First-principles data

Task: estimate the DFT-PBE result for SnCs2Br3I3 [Fmm2] ((001)-plane biaxial strain: +1.5%).
Answer: calculated minimum vertical band gap 0.583 eV
Experiment gives unstrained SnCs2Br3I3 (cubic, Fm-3m) a band gap of 1.43 eV.

Q: What does PET-OMAD-S (machine-learned potential) give for ScInO2Se [P2/m] (at 5 GPa)?
A: The volume is 15.7 Å³/atom.

Task: estimate the DFT-PBE result for Hg6S5Te [P3m1].
Answer: density 7.220 g/cm³, mean nearest-neighbor separation 2.621 Å, lattice constant a 4.318 Å, lattice constant c 21.25 Å and mean Hg-site bond distance (CN = 4) 2.652 Å

Q: What does DFT-PBE give for Pt2Mo-type Ni2Mo [Immm] ((001)-plane biaxial strain: -1%)?
A: The N(E) within ~0.2 eV of EF is 0.730 states/eV per atom, the mean Fermi speed is 3.727 10⁵ m/s, the ΔE vs. the undeformed cell is 3.883 meV per atom and the mean in-plane stress (negative in compression) is -5.135 GPa.

Task: estimate the GW (G0W0@LDA) result for zinc-blende cadmium(II) selenide.
Answer: calculated Eg 1.03 eV
In experiments on CdSe (F-43m), the band gap is 1.7 eV (zincblende, 300 K).

Task: estimate the DFT-PBE result for AgRh3B4 [Pmm2] (+0.5% [001] uniaxial strain).
Answer: lattice constant a 3.593 Å, b lattice parameter 3.759 Å, lattice constant c 6.340 Å, density 8.917 g/cm³, mean nearest-neighbor separation 2.070 Å and shortest bond length from Ag to its first coordination sphere 2.365 Å

Q: What does GFN1-xTB (tight binding) give for SiGe [Cm]?
A: The calculated minimum vertical band gap is 0.670 eV.

Q: What does AM05 give for RbCsBr2 [P4/mmm]?
A: The calculated Eg is 4.08 eV.

Task: estimate the PET-OMat-S (machine-learned potential) result for WZ indium(III) phosphide (shear strain of +6.75% between the [11-20] and [1-100] directions).
Answer: min. optical phonon freq. at Γ (imag. as negative) 51.59 cm⁻¹

Task: estimate the DFT-PBEsol result for LiKO8I2 [R-3m] (under 7.5 GPa) (remark: doubtful).
Answer: hole effective mass mh* harmonically averaged over directions 1.909 mₑ

Task: estimate the PET-OMAD-S (machine-learned potential) result for MoZrN2 [P-6m2].
Answer: arithmetic mean of the Voigt and Reuss shear moduli 73.17 GPa, Hill-averaged Young's modulus 198.7 GPa, stiffness matrix element C11 332.0 GPa, stiffness matrix element C12 233.6 GPa, stiffness matrix element C13 108.6 GPa and stiffness matrix element C33 539.8 GPa

Q: What does PET-OMat-S (machine-learned potential) give for Ni4Co2FeMn [Pmm2]?
A: The volume is 11.1 Å³/atom.